Computed values

PET-OMat-S (machine-learned potential) run on RbKMgCl4 (I4mm) finished: bulk modulus = 21 GPa